{"formula": "Li₄Ni₃GaGe₂", "sg": "R3̄m, No. 166", "xc": "r2SCAN", "net magnetic moment μ [Bohr magnetons per atom]": 0.00}